DFT results

HSE06 run on SrInAgSe₃ [No. 63] finished: volume per atom = 25 A^3/atom
GW (G₀W₀@HSE06) run on 4H-germanium finished: theoretical Eg = 0.8 eV
r2SCAN run on Li3TaSe2Te2 [Cmm2], +1.5% uniaxial strain along [010] (remark: without LO-TO splitting) finished: highest-frequency Γ mode without LO–TO splitting = 377 1/cm
r2SCAN run on hafnium digermanide (HfGe₂) [No. 63], +2% uniaxial strain along [001] (remark: without LO-TO splitting) finished: highest-frequency Γ mode without LO–TO splitting = 227 1/cm
evGW@r²SCAN run on InGaAl₂N₄ [No. 12], at 7.5 GPa finished: theoretical Eg = 3.9 eV
PET-MAD-S 1.6+D3(BJ) (machine-learned potential) run on CsRb₄F₅ [No. 12] finished: bulk modulus K = 31 GPa
PBEsol+D3(BJ) run on CsNa₂P [No. 59] finished: transverse elastic wave velocity in the polycrystal = 1.823 km s⁻¹, ΘD (elastic) = 197.1 K
r2SCAN run on ZrSc3Mo6Cr2 [R3m] finished: density = 7.253 g/cc, mean distance to the closest neighbouring atom = 2.765 Å, cell length a = 5.306 Å, unit-cell edge length c = 25.52 Å, ⟨d⟩ from the Sc site to its 16 NNs = 3.126 Å
r2SCAN run on IrPTe [No. 198] finished: volume per atom = 19 A^3/atom
HSE06 run on Li₂HgSiSe₂Te₂ [No. 42] finished: theoretical Eg = 1.4 eV
HSE06 run on WRhCu₄ [No. 216] finished: volume per atom = 12 A^3/atom
PET-MAD-S 1.6 (machine-learned potential) run on Hf₃NbRh₂ [No. 123] (remark: without LO-TO splitting) finished: highest-frequency Γ mode without LO–TO splitting = 212 1/cm
r2SCAN run on CuAg₄In₃ [No. 187], on the lattice of AuAg4In3 finished: theoretical Eg = 0.0 eV
MACE-MPA-0+D3(BJ) (machine-learned potential) run on LuSc₃S₃O₄ [No. 38] (remark: doubtful: the cell and its end members may not have kept one structure) finished: Lu₄S₃O₄–Sc₄S₃O₄ mixing energy (Amm2 endmembers as reference) = 12.75 meV/atom
r2SCAN run on TaInS₂ [No. 187], +2.4% uniaxial strain along [0001] (remark: doubtful: two programs disagree under PBEsol) finished: room-temperature resistivity = 43 μΩ cm
r2SCAN run on CsHF [No. 12] finished: static k value = 6
r2SCAN run on Ba₂Au₃Ga [No. 25] finished: ΘD (elastic) = 151.0 K
vdW-DF-cx run on Sr₂SeF₂ [No. 139], on the lattice of Ba2SeF2 finished: theoretical minimum direct band gap = 2.368 eV
RPA@r²SCAN run on ReAlPb [No. 107] (remark: doubtful: it includes the strain energy of another functional's geometry) finished: formation energy per atom = 0.3 eV/atom
HSE06 run on TaFe₂In [No. 225] finished: volume per atom = 14 A^3/atom
TM run on Al2CO [P-4m2], -1% biaxial strain in the (001) plane finished: volume per atom = 11 A^3/atom
r2SCAN run on Na₃LiH₄Se₄ [No. 1] finished: formation energy per atom = -0.7 eV/atom
PBEsol run on Ca₄Au₂AsP [No. 10] finished: frequency of the lowest Γ-point optical mode (negative values denote imaginary frequencies) = -48.03 1/cm
r2SCAN run on V₂WMo [No. 225] finished: density = 11.04 g/cc, mean distance to the closest neighbouring atom = 2.651 Å, cell length a = 6.123 Å, ⟨d⟩ from the V site to its 8 NNs = 2.651 Å